clean (0001) surface of β-Si3N4, surface Si atom (bonded to 3 N and H; 0.3 Å below the adsorbate-free surface's top heavy atom) beside intact adsorbed Si2H6, coverage 0.67 × 10¹⁴ cm⁻² / r²SCAN+rVV10 (remark: the surface is metastable, as it has a lower form; at best metastable, as a reacted form is lower) / shortest Si-N bond distance 1.61 angstrom / maximum Si–N bond length 1.78 angstrom / internuclear distance of the silicon-hydrogen bond 1.65 angstrom